Task: estimate the PET-OMAD-S (machine-learned potential) result for MgGaTe2I in P2/m.
Answer: ΔEf -0.38 eV atom⁻¹